SnSi4C5 (P3m1), Ge substituting for Si (site 3 of 4), 1 in 12
functional: optB88-vdW
remark: doubtful: it includes the strain energy of another functional's geometry
substitutional energy: 1.3 eV

La3Al2GaO9 (P-3m1), neutral Al vacancy, 45-atom cell, from the pure elements
functional: DFT-PBE
ΔEf: 11.5 eV

3R-moly disulfide
functional: rev-vdW-DF2
computed width of the largest electronic gap close to EF: 0.840 eV
computed ε(lowest unoccupied) − ε(highest occupied): 0.840 eV

triclinic K3Na3B2S6 (P-1, no. 2), B_S⁰ (site 1 of 3), 28 atoms/cell
functional: DFT-PBE
total spin magnetic moment of the cell: 1 Bohr magnetons
largest local spin magnetic moment μ_spin: 0.517 Bohr magnetons

cubic titanium orthosilicate (F-43m, no. 216)
functional: DFT-HSE06
computed width of the largest electronic gap close to EF: 5.811 eV
computed ε(lowest unoccupied) − ε(highest occupied): 5.811 eV

rhombohedral GeBi2Se2Te2 (R-3m, no. 166)
functional: DFT-PBEsol
atomic volume: 28 A^3/atom

monoclinic In3Ga2P3SbAs (Pm, no. 6)
functional: PET-MAD-S 1.6 (machine-learned potential)
polycrystalline shear modulus in the Voigt-Reuss-Hill approximation: 30.92 GPa
polycrystalline Young's modulus (Hill): 79.23 GPa
highest zone-center phonon frequency of the computed cell: 350.1 1/cm
energy of mixing ΔE_mix (reference states: In3Ga2P3As2 and In3Ga2P3Sb2, both in space group Cm): 2.723 meV/atom

AlAs, (10-10) film, about 14 Å thick, with N for the outermost As
functional: DFT-PBEsol
E_vac − E_VBM: 4.8 eV

monoclinic MgAl5 (C2/m, no. 12), (010) slab, 7.3 Å thick
functional: DFT-r2SCAN
computed bandgap: 0.0 eV

InSb3Se4S2, atomically thin sheet
functional: DFT-PBE
remark: doubtful
E_vac − E_VBM: 5.2 eV

monoclinic SnPt3S4Se4 (P2/m, no. 10)
functional: rVV10
polycrystalline shear modulus in the Voigt-Reuss-Hill approximation: 27.67 GPa
polycrystalline Young's modulus (Hill): 69.30 GPa

δ′-niobium(III) nitride (P63/mmc, no. 194), V_N⁰, nitrogen-rich, 36 atoms/cell
functional: WC
remark: doubtful: it includes the strain energy of another functional's geometry
ΔEf: 3.5 eV

Mn2STe (R3m), (11-20) surface, 8.3 Å film
functional: DFT-PBE
E_surf: 0.3 J m⁻²

L12 AgAu3 (Pm-3m), Li substituting for Ag, 1 in 8
functional: DFT-r2SCAN
substitutional energy: -1.2 eV

orthorhombic dilithium cuprate (Immm, no. 71), (010) slab, 5.5 Å thick
functional: DFT-PBEsol
mean nearest-neighbor separation: 1.904 Å
slab thickness between the outermost nuclei: 3.812 Å
shortest interatomic distance d_min: 1.874 Å

tetragonal ZrTaC2 (P4/mmm, no. 123)
functional: DFT-PBEsol
incompressibility: 289 GPa

Ca3MgSe4 (Pm-3m)
functional: DFT-PBEsol
remark: doubtful
mean high-frequency relative permittivity: 6.348
polarization-averaged long-wavelength refractive index: 2.520

orthorhombic CoNi2Al3 (Cmmm, no. 65), (100) slab, 4.0 Å thick
functional: MEAM (force field)
E_surf: 1.5 J m⁻²

Sn2GeC (P-4m2)
functional: r2SCAN+rVV10
computed bandgap: 0.0 eV

rhombohedral chromium sesquiselenide (R-3, no. 148), O_i⁰, 30 atoms/cell
functional: DFT (LDA)
remark: doubtful: the average over energy may be far from the value at the Fermi level itself, and can even change the other way
density of states N(E) averaged over approximately EF ± 0.4 eV: 0.327 states/eV per atom

monoclinic ordered Ga0.4Al0.6As (Cm, no. 8), Si_Ga (site 2 of 2), 1/6 substitution
functional: PBE+D3
remark: doubtful
substitutional energy: 1.5 eV

hexagonal ordered Ta0.5Nb0.5C (P-6m2, no. 187), (11-20) slab, 7.4 Å thick
functional: DFT-PBE
mean nearest-neighbor separation: 2.085 Å
slab thickness between the outermost nuclei: 5.986 Å
shortest interatomic distance d_min: 2.028 Å

orthorhombic Ta4Nb4C7P (Imm2, no. 44)
functional: rev-vdW-DF2
remark: doubtful: it includes the strain energy of another functional's geometry
energy of mixing ΔE_mix (reference states: TaNbP2 and TaNbC2, both in space group Pmm2): 73.29 meV/atom

trigonal MgZn2O3 (P3m1, no. 156), Mn_Zn (site 1 of 4), 1/12 substitution
functional: BLYP
total spin magnetic moment of the cell: 4.999 Bohr magnetons
largest local spin magnetic moment μ_spin: 4.380 Bohr magnetons